DFT results

formula; symmetry; case; theory; remark; surface energy [J/m²]
chalcopyrite copper indium diselenide; -; (101) facet; r2SCAN+rVV10; -; 0.58
CuMg2IrO6; P21/c; (100) facet; r2SCAN meta-GGA; perhaps lowered by a distortion; 1.12
Hf2Ge; I4/mcm; (112) facet; GGA-PBEsol; -; 2.18
TlBrF; P4/mbm; (001) facet; r2SCAN+rVV10; perhaps lowered by a distortion; 0.26
NbRhSi; Pnma; (013) surface; r2SCAN+rVV10; -; 2.95
ZnHf6N3; P21/m; (30-2) surface; r2SCAN meta-GGA; -; 1.86
Sr16Rh8Ta7PO48; I4/m; (110) surface; r2SCAN meta-GGA; may be polar; 1.34
TiW31; Fm-3m; (331) facet; r2SCAN meta-GGA; -; 3.80
Sc2Mo; P21/m; (001) surface; r2SCAN meta-GGA; -; 0.87
Ti8CN2; C2/m; (010) surface; r2SCAN meta-GGA; -; 2.31
Tl24SrZn7Cl40; I-4m2; (100) facet; r2SCAN meta-GGA; perhaps lowered by a distortion; 0.16
Pt5ZnAs; P4/mmm; (112) facet; r2SCAN+rVV10; -; 1.77
TaW4; R-3m; (11-20) facet; r2SCAN meta-GGA; -; 3.39
YPd2In2; P21/m; (111) surface; r2SCAN meta-GGA; -; 1.11
Y7Pd8PtBi8; R3m; (0001) facet; r2SCAN meta-GGA; -; 1.16
Pb24Ti7GeO40; P1; (100) facet; r2SCAN meta-GGA; -; 0.38